A surface Ta atom (bonded to 5 N, and to N of the adsorbate; 0.5 Å below the adsorbate-free surface's top heavy atom; one of 3 alike) beside intact adsorbed Zr(NEtMe)4 on TaN(100) (cubic, clean, distorted) (adsorbed at a surface density of 0.65 × 10¹⁴ per cm²) was studied in r²SCAN+rVV10 (remark: the thin slab distorts; the surface is metastable, as it has a lower form), where its d_min(Ta–N) equals 2.20 Å, its longest Ta–N bond length equals 2.31 Å and its surface–adsorbate Ta–N bond length equals 2.34 Å.